monoclinic ordered Hf$_{0.5}$Zr$_{0.5}$O$_{2}$ (Pc), Mg–vacancy defect pair (Mg$_\text{Hf}$–Vac$_\text{O}$), polar orthorhombic phase, Hf and Zr in alternate (001) planes, charge 0, on the O site with 2 Hf at 2.04 to 2.13 Å and 1 Zr at 2.17 Å, atom: Mg with 6 O at 2.04 to 2.42 Å, part of the defect by DFT-r2SCAN → ground-state Bader charge of Mg 1.70 e
orthorhombic YIrSi (Pnma), r2SCAN-relaxed structure, b < a < c by LAK → (ρ₀λ)_a, constant mean free path 41.0 ×10⁻¹⁶ Ω m², resistivity–mean free path product for transport along b, constant-λ approximation 22.0 ×10⁻¹⁶ Ω m², ρλ along the c axis at constant λ 31.3 ×10⁻¹⁶ Ω m², resistivity × mean free path (constant MFP, based on direction-averaged conductivity) 29.5 ×10⁻¹⁶ Ω m²